DFT results

BaIrGa$_{3}$ in P$\bar{1}$, no. 2 by r2SCAN → ρ × λ (worst axis) 111 ×10⁻¹⁶ Ω m²
PdPt$_{14}$Ge in Cmmm, no. 65 by r2SCAN → ρ × λ (worst axis) 7.54 ×10⁻¹⁶ Ω m²
La$_{4}$Ru$_{2}$Pt in Cc, no. 9 by r2SCAN → ρ × λ (worst axis) 54.5 ×10⁻¹⁶ Ω m²
RhZnGe in I4/mmm, no. 139 by r2SCAN → ρ × λ (worst axis) 52.1 ×10⁻¹⁶ Ω m²
Ti$_{5}$Co$_{4}$Ni in P4/mmm, no. 123 by r2SCAN → ρ × λ (worst axis) 62.1 ×10⁻¹⁶ Ω m²
LaMgB$_{12}$ in P4/mmm, no. 123 by r2SCAN → ρ × λ (worst axis) 38.8 ×10⁻¹⁶ Ω m²
La$_{2}$Fe$_{3}$Al$_{9}$ in C2/c, no. 15 by r2SCAN → ρ × λ (worst axis) 43.7 ×10⁻¹⁶ Ω m², degree of spin polarization of the current 7 %
Mg$_{3}$Pd$_{3}$Zn$_{2}$ in Immm, no. 71 by r2SCAN → ρ × λ (worst axis) 18.8 ×10⁻¹⁶ Ω m²
Mn$_{4}$CuAlC$_{2}$ in P$\bar{6}$m2, no. 187 by r2SCAN → ρ × λ (worst axis) 105 ×10⁻¹⁶ Ω m²
MgAl$_{5}$ in P$\bar{6}$m2, no. 187 by r2SCAN → ρ × λ (worst axis) 8.35 ×10⁻¹⁶ Ω m²
CoNiIr in Imm2, no. 44 by r2SCAN → ρ × λ (worst axis) 11.6 ×10⁻¹⁶ Ω m², degree of spin polarization of the current 22 %
Hf$_{2}$Au$_{6}$In in C2/m, no. 12 by r2SCAN → ρ × λ (worst axis) 34.2 ×10⁻¹⁶ Ω m²
Sc$_{4}$HfRh$_{5}$ in P4/mmm, no. 123 by r2SCAN → ρ × λ (worst axis) 15.2 ×10⁻¹⁶ Ω m²
Mg$_{2}$IrPd in P4/mmm, no. 123 by r2SCAN → ρ × λ (worst axis) 15.4 ×10⁻¹⁶ Ω m²
Ni$_{3}$Zn$_{2}$ in Fdd2, no. 43 by r2SCAN → ρ × λ (worst axis) 15.7 ×10⁻¹⁶ Ω m²
Sc$_{4}$FeSb in C2/c, no. 15 by r2SCAN → ρ × λ (worst axis) 67.0 ×10⁻¹⁶ Ω m², degree of spin polarization of the current -31 %